| formula | case | method | remark | result |
|---|---|---|---|---|
| (111) face of TiN with a complete NH adlayer in the bulk-continuation nitrogen sites | MoF6 adsorbed, slab cell with a surface area of 0.93 nm² | transition-state theory on optB88-vdW//r²SCAN+rVV10 | not checked against measurements; crowded by its periodic images; the adsorbed molecule is an ion | Arrhenius activation energy Ea,des for desorption of the intact molecule, T = 250 °C 1.74 eV; log10 of the rate constant for non-dissociative desorption in s⁻¹ at 150 °C -5.7; log10 of the rate constant for non-dissociative desorption in s⁻¹ at 250 °C -1.7; log10 of the rate constant for non-dissociative desorption in s⁻¹ at 350 °C 1.0; log10 of the rate constant for non-dissociative desorption in s⁻¹ at 450 °C 2.9 |
| β-Si3N4(0001) with 6.0 OH and 6.0 NH per nm², carrying the product of O-H* + Ru(EtCp)(dmpd) → O-Ru(EtCp)* + Hdmpd | H2 adsorbed, slab cell with a surface area of 1.50 nm² | transition-state theory on HSE06-D3(BJ)//r²SCAN+rVV10 | not checked against measurements; includes a rearrangement of the surface; the reference surface relaxed to a lower form; the slab has a lower form | Arrhenius activation energy Ea,des for desorption of the intact molecule, T = 250 °C 0.51 eV; log10 of the rate constant for non-dissociative desorption in s⁻¹ at 150 °C 9.2; log10 of the rate constant for non-dissociative desorption in s⁻¹ at 250 °C 10.4; log10 of the rate constant for non-dissociative desorption in s⁻¹ at 350 °C 11.2; log10 of the rate constant for non-dissociative desorption in s⁻¹ at 450 °C 11.7 |
| bare a-HfO2 | tricarbonyl(trimethylenemethane)ruthenium adsorbed on a full inhibitor layer of aniline (bound by aniline → C6H6N* + H*; 1.7 per nm²), less one molecule per cell,, slab cell with a surface area of 1.19 nm² | transition-state theory on rev-vdW-DF2//r²SCAN+rVV10 | not checked against measurements; one patch of a glass that a learned potential made; the reference layer relaxed to a lower form; with estimated vibrations | Arrhenius activation energy Ea,des for desorption of the intact molecule, T = 250 °C 0.80 eV; log10 of the rate constant for non-dissociative desorption in s⁻¹ at 150 °C 8.4; log10 of the rate constant for non-dissociative desorption in s⁻¹ at 250 °C 10.2; log10 of the rate constant for non-dissociative desorption in s⁻¹ at 350 °C 11.4 |
| α-cristobalite SiO2(101) surface with 4.9 Cl atoms per nm² | bis(cyclopentadienyl)ruthenium adsorbed, slab cell with a surface area of 1.63 nm² | transition-state theory on r²SCAN+rVV10 | not checked against measurements | Arrhenius activation energy Ea,des for desorption of the intact molecule, T = 250 °C 0.38 eV; log10 of the prefactor of molecular desorption in s⁻¹ at 250 °C 16.3; log10 of the rate constant for non-dissociative desorption in s⁻¹ at 150 °C 11.7; log10 of the rate constant for non-dissociative desorption in s⁻¹ at 250 °C 12.6 |
| bare W(110) | (cyclopentadienyl)trimethoxohafnium adsorbed on a full inhibitor layer of aniline (bound by aniline → C6H6N* + ½ H2; 2.7 per nm²), 1.48 nm² cell | transition-state theory on optB88-vdW//r²SCAN+rVV10 | not checked against measurements; with estimated vibrations | Arrhenius activation energy Ea,des for desorption of the intact molecule, T = 250 °C 0.92 eV; log10 of the rate constant for non-dissociative desorption in s⁻¹ at 150 °C 7.3; log10 of the rate constant for non-dissociative desorption in s⁻¹ at 250 °C 9.4; log10 of the rate constant for non-dissociative desorption in s⁻¹ at 350 °C 10.9 |
| distorted bare cubic TaN(100) surface | (benzene)(1,3-cyclohexadiene)ruthenium adsorbed, slab cell with a surface area of 1.54 nm² | transition-state theory on r²SCAN+rVV10 | not checked against measurements; a structure isn't fully relaxed; crowded by its periodic images; the adsorbed molecule has a nearly broken bond; the ideal slab's distortion is peculiar to this cell | Arrhenius activation energy Ea,des for desorption of the intact molecule, T = 250 °C 3.45 eV; log10 of the prefactor of molecular desorption in s⁻¹ at 250 °C 20.1; log10 of the rate constant for non-dissociative desorption in s⁻¹ at 150 °C -21.0; log10 of the rate constant for non-dissociative desorption in s⁻¹ at 250 °C -13.1; log10 of the rate constant for non-dissociative desorption in s⁻¹ at 350 °C -7.8; log10 of the rate constant for non-dissociative desorption in s⁻¹ at 450 °C -4.0 |
| fluorine-functionalized amorphous Al2O3 at a coverage of 7.2 F/nm² | HfCl4 adsorbed on a full inhibitor layer of aniline (bound by aniline → aniline*; 0.9 per nm²), slab cell with a surface area of 1.11 nm² | transition-state theory on rev-vdW-DF2//r²SCAN+rVV10 | not checked against measurements; one patch of a glass that a learned potential made; the slab has a lower form; with estimated vibrations | Arrhenius activation energy Ea,des for desorption of the intact molecule, T = 250 °C 1.04 eV; log10 of the rate constant for non-dissociative desorption in s⁻¹ at 150 °C 5.8; log10 of the rate constant for non-dissociative desorption in s⁻¹ at 250 °C 8.1; log10 of the rate constant for non-dissociative desorption in s⁻¹ at 350 °C 9.7 |
| 4H-SiC(0001) with each outermost Si atom capped by a single OH | (1-ethyl-1,4-cyclohexadiene)(ethylbenzene)ruthenium adsorbed, slab cell with a surface area of 0.98 nm² | transition-state theory on r²SCAN+rVV10 | not checked against measurements; crowded by its periodic images; on the hexagonally stacked one of this polytype's two terraces | Arrhenius activation energy Ea,des for desorption of the intact molecule, T = 250 °C 0.79 eV; log10 of the prefactor of molecular desorption in s⁻¹ at 250 °C 18.1; log10 of the rate constant for non-dissociative desorption in s⁻¹ at 150 °C 8.7; log10 of the rate constant for non-dissociative desorption in s⁻¹ at 250 °C 10.5; log10 of the rate constant for non-dissociative desorption in s⁻¹ at 350 °C 11.7; log10 of the rate constant for non-dissociative desorption in s⁻¹ at 450 °C 12.5 |
| bare Rh(111) | HfCl4 adsorbed on a full inhibitor layer of (dimethylamino)trimethylsilane (bound by SiMe3(NMe2) → SiC5H14N* + ½ H2; 2.0 per nm²), less one molecule per cell,, 0.99 nm² cell | transition-state theory on rev-vdW-DF2//r²SCAN+rVV10 | not checked against measurements; its electronic state is in doubt; r2SCAN+rVV10's magnetism here may be an artefact; with estimated vibrations | Arrhenius activation energy Ea,des for desorption of the intact molecule, T = 250 °C 1.97 eV; log10 of the rate constant for non-dissociative desorption in s⁻¹ at 150 °C -6.0; log10 of the rate constant for non-dissociative desorption in s⁻¹ at 250 °C -1.5; log10 of the rate constant for non-dissociative desorption in s⁻¹ at 350 °C 1.5 |
| bare Ru(0001) slab | H2 adsorbed on a full inhibitor layer of butanoic acid (bound by nPrCOOH → C4H7O2* + ½ H2; 6.3 per nm²), slab cell with a surface area of 1.57 nm² | transition-state theory on rev-vdW-DF2//r²SCAN+rVV10 | r2SCAN+rVV10 missed its lab check on layers' densities and losses | Arrhenius activation energy Ea,des for desorption of the intact molecule, T = 250 °C 0.26 eV; log10 of the rate constant for non-dissociative desorption in s⁻¹ at 150 °C 12.3; log10 of the rate constant for non-dissociative desorption in s⁻¹ at 250 °C 12.9 |
| GaN(0001), with OH on three in four of the top Ga atoms and H2O on the rest | HfCl4 adsorbed, 1.05 nm² cell | transition-state theory on ωB97M-V//r²SCAN+rVV10 | not checked against measurements; includes a surface proton's move; the polar slab has an unscreened field; the slab has a lower form | Arrhenius activation energy Ea,des for desorption of the intact molecule, T = 250 °C 2.15 eV; log10 of the rate constant for non-dissociative desorption in s⁻¹ at 150 °C -6.7; log10 of the rate constant for non-dissociative desorption in s⁻¹ at 250 °C -1.8; log10 of the rate constant for non-dissociative desorption in s⁻¹ at 350 °C 1.5; log10 of the rate constant for non-dissociative desorption in s⁻¹ at 450 °C 3.9 |
| bare Mo(110) slab | MoCl5 adsorbed on a full inhibitor layer of (dimethylamino)dimethyl(octyl)silane (bound by SiMe2(nOct)(NMe2) → SiC12H28N* + ½ H2; 2.6 per nm²), less one molecule per cell,, slab cell with a surface area of 1.54 nm² | transition-state theory on r²SCAN+rVV10 | not checked against measurements; the inhibitors move aside, over an unknown barrier; with estimated vibrations | Arrhenius activation energy Ea,des for desorption of the intact molecule, T = 400 °C 6.75 eV; log10 of the prefactor of molecular desorption in s⁻¹ at 400 °C 18.1; log10 of the rate constant for non-dissociative desorption in s⁻¹ at 250 °C -47.0; log10 of the rate constant for non-dissociative desorption in s⁻¹ at 400 °C -32.5; log10 of the rate constant for non-dissociative desorption in s⁻¹ at 550 °C -23.3 |
| bare Ir(111) slab | bis(ethylcyclopentadienyl)ruthenium adsorbed on a full inhibitor layer of aniline (bound by aniline → aniline*; 1.3 per nm²), less one molecule per cell,, slab cell with a surface area of 1.59 nm² | transition-state theory on optB88-vdW//r²SCAN+rVV10 | not checked against measurements; with estimated vibrations | Arrhenius activation energy Ea,des for desorption of the intact molecule, T = 250 °C 1.20 eV; log10 of the rate constant for non-dissociative desorption in s⁻¹ at 150 °C 3.9; log10 of the rate constant for non-dissociative desorption in s⁻¹ at 250 °C 6.7; log10 of the rate constant for non-dissociative desorption in s⁻¹ at 350 °C 8.5 |
| bare Cu(111) | (benzene)(1,3-cyclohexadiene)ruthenium adsorbed on a full inhibitor layer of aniline (bound by aniline → C6H6N* + ½ H2; 5.4 per nm²), less one molecule per cell,, 1.48 nm² cell | transition-state theory on optB88-vdW//r²SCAN+rVV10 | not checked against measurements; with estimated vibrations | Arrhenius activation energy Ea,des for desorption of the intact molecule, T = 250 °C 0.72 eV; log10 of the rate constant for non-dissociative desorption in s⁻¹ at 150 °C 9.3; log10 of the rate constant for non-dissociative desorption in s⁻¹ at 250 °C 11.0; log10 of the rate constant for non-dissociative desorption in s⁻¹ at 350 °C 12.1 |
| wurtzite CoO(0001) with 5.7 bridging OH per nm² (a model of cobalt's native oxide) | tetrakis(dimethylamido)hafnium adsorbed on a full inhibitor layer of butylphosphonic acid (bound by BuPO3H2 → PC4H10O3* + H*; 2.8 per nm²), less one molecule per cell,, 1.40 nm² cell | transition-state theory on optB88-vdW//r²SCAN+rVV10 | not checked against measurements; this method nearly closes the oxide's gap; with estimated vibrations | Arrhenius activation energy Ea,des for desorption of the intact molecule, T = 250 °C 1.49 eV; log10 of the rate constant for non-dissociative desorption in s⁻¹ at 150 °C 4.5; log10 of the rate constant for non-dissociative desorption in s⁻¹ at 250 °C 8.0; log10 of the rate constant for non-dissociative desorption in s⁻¹ at 350 °C 10.2 |
| bare Co(0001) slab | trimethoxy(propyl)silane adsorbed, slab cell with a surface area of 1.47 nm² | transition-state theory on rev-vdW-DF2//r²SCAN+rVV10 | this method missed its lab check on desorption | Arrhenius activation energy Ea,des for desorption of the intact molecule, T = 250 °C 1.08 eV; log10 of the rate constant for non-dissociative desorption in s⁻¹ at 150 °C 6.9; log10 of the rate constant for non-dissociative desorption in s⁻¹ at 250 °C 9.4; log10 of the rate constant for non-dissociative desorption in s⁻¹ at 350 °C 11.1; log10 of the rate constant for non-dissociative desorption in s⁻¹ at 450 °C 12.3 |